Computed values

β-phase Si$_3$N$_4$(0001) with surface group densities of 6.0 nm⁻² (NH$_2$) and 6.0 nm⁻² (NH), reaction N-SiH2Cl* + H → N-SiH2* + HCl (ligand's removal by a hydrogen atom; following N-H* + SiH2Cl2 → N-SiH2Cl* + HCl; the grafted Si is bonded to one NH of the surface), 1.50 nm² supercell
functional: transition-state theory on ωB97M-V//r2SCAN+rVV10
remark: not checked against measurements; a lower path may exist
log10 of the number of barrier crossings per second per free site from the gas at 1 Torr, 100 °C: -7.4
log10 of the number of barrier crossings per second per free site from the gas at 1 Torr, 200 °C: -4.7
log10 of the number of barrier crossings per second per free site from the gas at 1 Torr, 300 °C: -2.9
log10 of the number of barrier crossings per second per free site from the gas at 1 Torr, 400 °C: -1.7

α-cristobalite SiO2(101) with 4.9 NH2 per nm², etch step (*O)Si(OH)3 + H2O(g) → *OH + Si(OH)4(g) (H2O breaking the last Si-O back bond; once the site has reacted with 2 H2O), 1.63 nm² cell
functional: transition-state theory on HSE06-D3(BJ)//r2SCAN+rVV10 with a ωB97M-V cluster correction
remark: r2SCAN+rVV10 missed its lab check on barriers; a lower path may exist; the surface is metastable, as it has a lower form
decadic logarithm of the barrier-crossing frequency per vacant site in s⁻¹ from the gas at 1 Torr and 25 °C: -18.8
decadic logarithm of the barrier-crossing frequency per vacant site in s⁻¹ from the gas at 1 Torr and 250 °C: -10.4
decadic logarithm of the barrier-crossing frequency per vacant site in s⁻¹ from the gas at 1 Torr and 600 °C: -5.8
log₁₀ of the surface reaction rate constant k (s⁻¹) from the adsorbed state at 25 °C: -16.6
log₁₀ of the surface reaction rate constant k (s⁻¹) from the adsorbed state at 250 °C: -4.2
log₁₀ of the surface reaction rate constant k (s⁻¹) from the adsorbed state at 600 °C: 2.4

clean adatom-covered Ge(111)-(2×2) surface, reaction AlCl3(g) → AlCl2* + Cl* (dissociative adsorption; AlCl2 goes to the Ge rest atom and Cl to the Ge adatom) at an adatom and the nearest rest atom (bare Ge and bare Ge), 1.66 nm² supercell
functional: transition-state theory on RPBE//r2SCAN+rVV10
remark: r2SCAN+rVV10 missed its lab check on barriers; the saddle may be that of another motion
log10 of the number of barrier crossings per second per free site from the gas at 1 Torr, 500 °C: 0.7
log10 k (s⁻¹) for barrier crossing from the adsorbed state, 300 °C: 6.3
log10 k (s⁻¹) for barrier crossing from the adsorbed state, 400 °C: 7.2
log10 k (s⁻¹) for barrier crossing from the adsorbed state, 500 °C: 7.9

bare Si(111)-(2×2) with adatoms and rest atoms, etch step CF3I(g) → CF3 (on 1 Si) + I (on 1 Si) (CF3I breaking its C-I bond), 1.54 nm² supercell
functional: transition-state theory on r2SCAN+rVV10
remark: not checked against measurements
common logarithm of the reaction frequency per free site in s⁻¹ at 250 °C, gas supplied at 1 Torr: 3.5
common logarithm of the reaction frequency per free site in s⁻¹ at 600 °C, gas supplied at 1 Torr: 3.0
log10 k (k in s⁻¹) at 25 °C, starting from the adsorbed state: 7.5
log10 k (k in s⁻¹) at 250 °C, starting from the adsorbed state: 9.8
log10 k (k in s⁻¹) at 600 °C, starting from the adsorbed state: 11.0

hydroxylated α-Al$_2$O$_3$(0001) with 15.3 bridging OH per nm², reaction O-H* + Si3H8 → O-SiH2(SiH3)* + SiH4 (first ligand exchange), cell area 1.37 nm²
functional: transition-state theory on rev-vdW-DF2//r2SCAN+rVV10
remark: r2SCAN+rVV10 missed its lab check on barriers
log10 of the number of barrier crossings per second per free site from the gas at 1 Torr and 100 °C: -13.1
log10 of the number of barrier crossings per second per free site from the gas at 1 Torr and 200 °C: -10.4
log10 of the number of barrier crossings per second per free site from the gas at 1 Torr and 300 °C: -8.6
log10 of the number of barrier crossings per second per free site from the gas at 1 Torr and 400 °C: -7.3
log10 k for the surface reaction of the adsorbed reactant (k in s⁻¹, 100 °C): -6.9
log10 k for the surface reaction of the adsorbed reactant (k in s⁻¹, 200 °C): -2.9